Computed values

Formula	Symmetry	Functional	Remark	Result
C16H15	No. 2	r2SCAN+D3(BJ)	without LO-TO splitting	highest zone-center phonon frequency 3170 cm-1
HfS2O6	No. 164	DD-RSH-CAM	-	calculated smallest direct gap 7.495 eV; median energy of the optical transitions 12.81 eV